## ligand-exchange pathway from SnCl<sub>4</sub> + Al(CH<sub>3</sub>)<sub>3</sub> to Sn(CH<sub>3</sub>)Cl<sub>3</sub> + Al(CH<sub>3</sub>)<sub>2</sub>Cl in the gas phase
PW6B95-D3(BJ)//ωB97X-D3(BJ) results
remark: not checked against measurements
reaction enthalpy at 298 K: -104.9 kJ/mol